ordered Mg0.5Cd0.5S5 (#12); PBE0@PBE; calculated E_g^dir: 2.429 eV
GeBiSb3Te7 (#156), +2% biaxial strain in the (0001) plane; rev-vdW-DF2 (remark: doubtful: the gap is so narrow that the bands may be crossed or inverted); calculated band gap E_g: 0.11 eV